First-principles data

interstitial H in a stack of amorphous HfO2 between Ti3AlC(001) electrodes, 9.2 Å from the electrode's outer plane at interface 1, in the amorphous HfO2, 7.2×10¹³ per cm² by LAK (remark: one site in one model; includes a wider rearrangement of the stack; far spins add noise; only one void was searched; not checked against measurements) => formation energy at the electrode's Fermi level (against H2 molecules) -0.49 eV
V_O in an W(110)/a-Al$_{2}$O$_{3}$/W(110) stack with 6.2 extra O atoms per nm², 3.6 Å from the electrode's outer plane at interface 2, in the amorphous Al2O3, at a site bonded to 3 Al, 8.8×10¹³ per cm² by LAK (remark: one site in one model; only metastable here; not checked against measurements) => formation energy at the electrode's Fermi level (against O2 molecules) 6.92 eV, scavenging energy to move this site's O into the electrode (negative if favourable) (between the electrode's inner atoms) 7.70 eV, energy to move this site's O to the nearer interface (negative if favourable) 2.94 eV
interstitial H in a stack of monoclinic HfO2(001) between TiN(111) electrodes, 8.2 Å from the electrode's outer plane at interface 1, in the monoclinic HfO2, 6.3×10¹³ per cm² by r²SCAN (remark: one site in one model; only one void was searched; not checked against measurements) => formation energy at the electrode's Fermi level (against H2 molecules) 0.54 eV
H replacing O in the W(110)/m-HfO$_{2}$(010)/W(110) MIM stack, 1.5 Å from the electrode's outer plane at interface 1, at a site bonded to 1 Hf + 2 W, 9.4×10¹³ per cm² by r²SCAN (remark: one site in one model; includes another atom's leaving its site; not checked against measurements) => formation energy at the electrode's Fermi level (against H2 molecules and O2 molecules) 3.74 eV
substitutional Y_Hf in a Mo(110)/m-HfO$_{2}$(010)/Mo(110) stack with 5.6 excess O atoms per nm², 3.0 Å from the electrode's outer plane at interface 1, in the monoclinic HfO2, at a site bonded to 7 O, 9.4×10¹³ per cm² by HSE (remark: one site in one model; includes another atom's leaving its site; a hybrid's energy for a metal is a doubtful reference; not checked against measurements) => formation energy at the electrode's Fermi level (against hcp Y and hcp Hf) -0.18 eV
H on O's site in a stack of orthorhombic Hf0.5Zr0.5O2 between W(001) electrodes with 6.0 more O per nm², 1.2 Å from the electrode's outer plane at interface 1, at a site bonded to 1 W + 2 Zr, 7.5×10¹³ per cm² by GGA-PBEsol (remark: one site in one model; the defect moves or rebonds away from this site; includes another atom's leaving its site; includes a wider rearrangement of the stack; not checked against measurements) => formation energy at the electrode's Fermi level (against H2 molecules and O2 molecules) 3.25 eV
oxygen vacancy in Pt(111)/a-SiO$_{2}$/Pt(111) stack, 1.5 Å from the electrode's outer plane at interface 1, at a site bonded to 2 Pt + 1 Si, 9.9×10¹³ per cm² by LAK (remark: one site in one model; includes a wider rearrangement of the stack; run without spin; not checked against measurements) => formation energy at the electrode's Fermi level (against O2 molecules) 1.44 eV, scavenging energy to move this site's O into the electrode (negative if favourable) (between the electrode's inner atoms) 1.99 eV, energy to move this site's O to the nearer interface (negative if favourable) -0.15 eV
substitutional N at the O site in an amorphous Al$_{2}$O$_{3}$ stack between TiN(001) electrodes, 8.1 Å from the electrode's outer plane at interface 1, in the amorphous Al2O3, at a site bonded to 3 Al, 8.6×10¹³ per cm² by HSE (remark: one site in one model; includes a wider rearrangement of the stack; not checked against measurements) => formation energy at the electrode's Fermi level (against N2 molecules and O2 molecules) 2.40 eV